DFT results

When a ruthenium substitutional on aluminum in alpha-aluminium oxide in R3̄c, no. 167 (charge 0, spin 1/2, about C3 symmetry, nucleus: Al with 6 O at 1.84 to 2.02 Å, 2.67 Å from the atom with the most spin) is calculated with PBEsol on HSE06 geometries, the quadrupole coupling constant CQ(²⁷Al) is 4.04 MHz and the Voronoi spin population of the atom is 0.004 electrons.